Calculated properties

crystal, system, functional, remark, EIS relative to neutral site + H2S(g) [eV]
a regular C-C bond near the interface of SiO2 on the polar faces of 4H-SiC (model 4), "1.1 Å into the 4H-SiC from interface 1, the Si face, (0001), of 4H-SiC against SiO2, total charge 0, reaction: C-C + H2S → C-SH + H-C", HISS, one path at one site in one model; an end point may not be fully relaxed; not checked against measurements, 1.55